DFT results

| compound | symmetry | system | theory | remark | result | lab value |
|---|---|---|---|---|---|---|
| Al3PAsSb | P3m1 | on the lattice of Ga3PAsSb | PBE | without LO-TO splitting | top optical phonon 405 cm-1 | - |
| RuMoSi | F-43m | - | PBEsol | without LO-TO splitting | top optical phonon 317 cm-1 | - |
| ZrHfN2 | P4/mmm | +3% biaxial strain in the (100) plane | PBEsol | - | density of states within about 0.2 eV of the Fermi level 0.308 states/eV per atom; mean Fermi velocity 10.02 10⁵ m/s; energy relative to the unstrained cell 33.03 meV/atom; mean in-plane stress, positive in tension 14.83 GPa | - |
| GeHf3O8 | R3m | - | PBE | doubtful: it includes the strain energy of another functional's geometry | energy of formation -2.8 eV/atom | - |
| barium hexaboride | Pm-3m | - | r²SCAN | - | bulk modulus 149 GPa | - |
| Y2C3 | I-43d | - | r²SCAN | - | volume 14 Å³/atom | - |
| Ge3Si | R-3m | - | GFN1-xTB (tight binding) | without LO-TO splitting | top optical phonon 379 cm-1 | - |
| Al2Ga6TeSe7 | P3m1 | at 8 GPa | PET-OMat-S+D3(BJ) (machine-learned potential) | - | volume 21 Å³/atom | - |
| Li2Na2TeSe | R3m | - | PBE | - | elastic constant C13 18.36 GPa; elastic constant C33 39.35 GPa; elastic constant C44 12.69 GPa | - |
| RbLiAu2 | P4/mmm | at 4 GPa | PBEsol | doubtful | mean Fermi velocity 5.843 10⁵ m/s | - |
| HfZr2S6 | I4/mmm | at 6 GPa | PBEsol | - | density of states within about 0.2 eV of the Fermi level 0.207 states/eV per atom | - |
| Al2GaInO6 | R3 | R3 order with 75% unlike pairs | MS2 | doubtful: it includes the strain energy of another functional's geometry | energy relative to the R3 order with 25% unlike pairs 16.87 meV/atom | - |
| FeRuBi2O6 | C2/m | - | PBEsol | - | density of states within about 0.2 eV of the Fermi level 0.582 states/eV per atom; spin polarisation near the Fermi level -37.68 %; largest spin moment on one atom 3.134 μB | - |
| tetragonal barium titanate | - | -2% uniaxial strain along [100] | LDA | - | calculated band gap 1.8 eV | unstrained BaTiO3 (perovskite, P4mm): band gap 3.3 eV (approximate) |
| NiPd | P-6m2 | -1.5% biaxial strain in the (10-10) plane | PBE | - | volume 13 Å³/atom | - |
| AgMn3N | P-4m2 | -1.5% biaxial strain in the (001) plane, other dimensions held | MACE-MPA-0 (machine-learned potential) | doubtful | energy relative to the unstrained cell 4.746 meV/atom; mean in-plane stress, positive in tension -4.248 GPa | - |